Simulation summary

Q: What does rev-vdW-DF2//r2SCAN+rVV10 give for the reaction S (adatom) + Ge (top layer) → S (top layer) + Ge (adatom) (incorporation of an adatom) on clean Ge(001)-2x1 (2.56 nm² cell) (remark: not checked against measurements)?
A: The ΔE of incorporation (negative = energetically favorable) is -0.24 eV.